Computed values

## C impurity at the (101̄2) symmetric tilt boundary with [12̄10] tilt axis in hexagonal close-packed Ru, interstitial site of lowest energy, 1 impurity atom per 0.69 nm²
DFT-r2SCAN results
remark: this method missed its lab check
solute trapping energy relative to an interstitial site in bulk Ru, negative if trapped: -0.82 eV

## gaseous WSF3, name: trifluorosulfidotungsten
B2GP-PLYP-D3(BJ)//ωB97X-D3(BJ) results
remark: not checked against measurements
first vertical ionization energy: 8.65 eV
adiabatic IE: 7.83 eV
VEA: 1.39 eV
EA_adiab: 2.25 eV
anion VDE: 3.04 eV

## wurtzite Al₀.₆₇Sc₀.₃₃N doped with 2.08% Gd on the cation sites, no applied stress, one SQS realization with cell contents Al₃₁Sc₁₆GdN₄₈
DFT-r2SCAN results
low-frequency dielectric constant for E ⊥ c, clamped cell: 9.66
static relative permittivity ε_r along c at constant strain: 13.11

## amorphous In-Ga-Zn oxide (In:Ga:Zn = 2:1:2), O atom (bonded to 1 In, 1 Ga and 1 Zn; 2.77 Å from the defect) at an O vacancy (charge 0; the missing O was bonded to 2 In, 1 Ga and 1 Zn; nearest metals Zn at 1.5 Å, In at 1.9 Å, Ga at 2.5 Å, In at 2.6 Å and Zn at 3.1 Å)
DFT-r2SCAN results
remark: not checked against measurements; a learned potential made the glass; with the core hole its sign may differ
initial-state oxygen 1s core-electron binding energy minus its mean value in the film without defects: -0.07 eV
initial-state O 1s core-level binding energy shift relative to the same atom in the defect-free structure: 0.27 eV

## a free-standing (100) film of 8 cation layers cut from tetragonal (P42/nmc) ZrO2, indexed on a 3.6 × 3.6 × 5.2 Å cell, with 3 NH3 taken up on each face per 37 Å² cell
r2SCAN+rVV10 results
remark: not checked against measurements
eff. coordination no., cation layer 1 from the surface, avg. of both faces: 6.25
eff. coordination no., cation layer 2 from the surface, avg. of both faces: 6.95
eff. coordination no., cation layer 3 from the surface, avg. of both faces: 6.6
eff. coordination no., cation layer 4 from the surface, avg. of both faces: 6.65

## amorphous Al₂O₃ surface with an OH density of 7.2 nm⁻², reaction WF6 → WF5* + F* at a full inhibitor layer of bis(dimethylamino)dimethylsilane (bound by SiMe2(NMe2)2 + H* → SiC4H12N* + C2H7N; 1.8 per nm²), less one molecule per cell,, 1.11 nm² surface unit cell, gas-phase pressure of 10 Pa
transition-state theory on optB88-vdW//r2SCAN+rVV10 results
remark: not checked against measurements; from a constrained structure, not a true saddle; one patch of a glass that a learned potential made; other bonds change too; the product can fall back, so it assumes a further step that takes 1 s; the slab has a lower form; the top may be a constrained point on the way into the layer; with estimated vibrations
log₁₀ of the net reaction rate per surface site (s⁻¹) at 250 °C, side reactions ignored: 1.3
log₁₀ of the net reaction rate per surface site (s⁻¹) at 400 °C, side reactions ignored: 0.0
log₁₀ of the net reaction rate per surface site (s⁻¹) at 550 °C, side reactions ignored: -2.3

## one Mo atom on a free-standing 1H-NbS₂ monolayer with a top-bottom S vacancy pair at the closest possible separation
rev-vdW-DF2 results
remark: not checked against measurements
ΔE‡ for passage through the sheet, relative to the landing site: 2.01 eV

## c-silicon, Pt on a lattice site, charge -1, spin 1/2, about C1 symmetry, nucleus: Si with 4 Si at 2.35 to 2.38 Å, 3.76 Å from the atom with the most spin
PBEsol on HSE06 geometries results
remark: not the lowest state that a search found; the ground state is unsure
Voronoi atomic spin population ρ: 0.022 electrons

## the reaction CO2* → CO* + O* on Ir(111) precovered with 5.8 CO per nm², 1.03 nm² cell
harmonic transition-state theory on rev-vdW-DF2 results
remark: this method missed its lab check on clean surfaces' barriers
200 °C forward rate constant, log10(k/s⁻¹): 3.4
300 °C forward rate constant, log10(k/s⁻¹): 4.7
400 °C forward rate constant, log10(k/s⁻¹): 5.6
log10(k_rev/s⁻¹) at 300 °C, per site at unit coverages: 2.2
log10 γ (reaction probability per gas-phase collision with the surface, no blocking by the layer, 300 °C): -7.6

## CaCdSn (P6̄2m, No. 189), crystal structure from r2SCAN
HSE06 + Boltzmann transport with a constant mean free path results
remark: not checked against measurements; its Fermi surface is small, so slight doping could change this greatly
transverse orbital magnetoresistance ratio averaged over three axes for field times mean free path of 100 T nm: 5.0 %
transverse orbital magnetoresistance ratio averaged over three axes for field times mean free path of 1000 T nm: 180 %
longitudinal orbital MR (three-axis average, field × mean free path = 100 T nm): 1.2 %
longitudinal orbital MR (three-axis average, field × mean free path = 1000 T nm): 18 %

## neutral H atom interacting with a neutral Li atom in vacuum, lowest electronic state found, unrestricted calculation
scalar-relativistic r2SCAN results
number of excess majority-spin electrons at a distance of 0.8 Å: 0.00
number of excess majority-spin electrons at a distance of 0.9 Å: 0.00
number of excess majority-spin electrons at a distance of 1 Å: 0.00
number of excess majority-spin electrons at a distance of 1.1 Å: 0.00
number of excess majority-spin electrons at a distance of 1.2 Å: 0.00

## neutral Co atom interacting with a neutral I atom in vacuum, lowest-energy electronic solution found, head-on encounter, energy as E_CM
scalar-relativistic ωB97M-V results
remark: not checked against measurements
distance of closest approach at 1000 eV: 0.624 Å
distance of closest approach at 3000 eV: 0.4495 Å

## InGaZnO₄ (amorphous, low density, 4.75 g/cm³), Ga atom (neighbours O at 1.81, 1.84 and 1.87 Å; H at 1.63 Å; nearest metal Zn at 3.03 Å; 1.63 Å from the defect) at an O vacancy holding one H (charge +1; as H on metal; the missing O was bonded to 2 In and 1 Ga; nearest metals Ga at 1.8 Å, In at 2.3 Å, In at 2.7 Å, Zn at 3.2 Å and In at 3.5 Å)
DFT-r2SCAN results
remark: not checked against measurements; a learned potential made the glass; without the cell's charged background, about 0.2 eV higher per unit of positive charge; with the core hole its sign may differ
initial-state gallium 1s core-electron binding energy minus its mean value in the film without defects: 0.60 eV
initial-state Ga 1s core-level binding energy shift relative to the same atom in the defect-free structure: 0.60 eV

## H interstitial in amorphous In-Ga-O (In:Ga = 3:1), charge -1, hydroxyl O bonded to In at 2.19, 2.26 and 2.26 Å, next O at 1.93 Å from H
DFT-r2SCAN results
remark: a learned potential made the glass; this method's wavenumbers just missed their lab check
O-H stretching mode frequency (harmonic): 3510 cm-1
d_O-H: 0.977 Å
Q_B(H): 0.59 e

## beta-silicon nitride, Ge–vacancy defect pair (Ge_{Si}–V_{N}), N site type: 3 × Si at mean 1.74 Å, spin polarization 1 μB at q = -2 and 0 μB at q = -3, metastable minimum used for q = -2
DFT-HSE06 results
remark: it has rearranged away from the named sites; such energies were too low in their lab check
vertical emission energy for radiative capture of an electron by the defect in charge state -2: 0.63 eV
vertical optical transition energy for electron ionization at q = -3: 2.74 eV
classical (Franck-Condon) emission energy for radiative hole capture at charge -3: 3.03 eV
Franck-Condon photoionization energy for hole release from charge -2: 5.13 eV

## CH₃CH₂CH* → CH₃CH₂C* + H* on the Si-terminated C54-TiSi₂(111) surface
r2SCAN+rVV10//rev-vdW-DF2 results
remark: not checked against measurements
reaction energy relative to isolated adsorbed species, without coadsorbate interactions: 0.09 eV